First-principles data

OFR2 predicts that the neutral He_i defect in rhombohedral Hf6InN (R-3, no. 148) (32-atom cell) has a density of electronic states g(E) within roughly 0.4 eV on either side of the Fermi level of 0.741 states/eV per atom.

DFT-HSE06 predicts that cubic CoNiCuSi (F-43m, no. 216) has a density of electronic states g(E) within roughly 0.4 eV on either side of the Fermi level of 0.311 states/eV per atom and a spin polarization around the Fermi energy of -18.33 %.

DFT-r2SCAN predicts that the Sn_Fe defect in L12 Fe3Pt (1 in 24) (remark: doubtful: the cells may differ in a second way, such as a distortion that only some of them made, so their differences needn't come from the stated change) has a density of electronic states g(E) within roughly 0.4 eV on either side of the Fermi level of 0.706 states/eV per atom, a spin polarization around the Fermi energy of -68.44 %, a total spin moment ms of the cell of 70.59 Bohr magnetons and a highest spin moment of any atom of 3.252 Bohr magnetons.

SCAN+rVV10 predicts that rhombohedral Ti4N3 (R-3m, no. 166) (remark: doubtful: the average over energy may be far from the value at the Fermi level itself, and can even change the other way) has a density of electronic states g(E) within roughly 0.4 eV on either side of the Fermi level of 0.446 states/eV per atom.

DFT-HSE06 gives tetragonal YGa6Al (P4/mmm, no. 123) a density of electronic states g(E) within roughly 0.4 eV on either side of the Fermi level of 0.334 states/eV per atom.

DFT (LDA) gives the neutral Mo_S defect (site 4 of 8) in trigonal ZrNb2MoS8 (P3m1, no. 156) (36-atom cell) (remark: doubtful: a label or description may not fit the structure that was computed) a density of electronic states g(E) within roughly 0.4 eV on either side of the Fermi level of 0.429 states/eV per atom, a spin polarization around the Fermi energy of -0.34 %, a total spin moment ms of the cell of 1.874 Bohr magnetons and a highest spin moment of any atom of 1.540 Bohr magnetons.

DFT-r2SCAN gives the Mn_Fe defect in tetragonal Fe2PdNi (I4/mmm, no. 139) (1 in 16) a density of electronic states g(E) within roughly 0.4 eV on either side of the Fermi level of 0.578 states/eV per atom, a spin polarization around the Fermi energy of -55.42 %, a total spin moment ms of the cell of 56.42 Bohr magnetons and a highest spin moment of any atom of 3.719 Bohr magnetons.

DFT-r2SCAN predicts that the neutral V_O defect (6-fold site) in orthorhombic Sr2Fe3O3S2 (Pbam, no. 55) (40-atom cell) has a density of electronic states g(E) within roughly 0.4 eV on either side of the Fermi level of 0.239 states/eV per atom, a spin polarization around the Fermi energy of -64.47 %, a total spin moment ms of the cell of 45.15 Bohr magnetons and a highest spin moment of any atom of 3.533 Bohr magnetons.

DFT-HSE06 predicts that orthorhombic Ti2PtSiGe (Pmc2_1, no. 26) has a density of electronic states g(E) within roughly 0.4 eV on either side of the Fermi level of 0.416 states/eV per atom, a Hill shear modulus of 93.41 GPa, a Young's modulus (Voigt–Reuss–Hill average) of 238.3 GPa, a highest phonon frequency at q = 0 for the cell used in the calculation of 432.8 cm^-1, a mixing energy relative to Ti2PtSi2 and Ti2PtGe2 in the P4/mbm structure of -0.528 meV per atom and a ν_VRH of 0.275.

DFT-PBEsol predicts that Nb substituting for La in T′-La2CuO4 (I4/mmm) (1 in 10) has a density of electronic states g(E) within roughly 0.4 eV on either side of the Fermi level of 0.090 states/eV per atom.

DFT-HSE06 predicts that Y8RuCu2 (C2/m) has a density of electronic states g(E) within roughly 0.4 eV on either side of the Fermi level of 0.594 states/eV per atom.

r2SCAN+SOC predicts that trigonal Zr6ZnSb2 (P31m, no. 157) has a density of electronic states g(E) within roughly 0.4 eV on either side of the Fermi level of 0.665 states/eV per atom.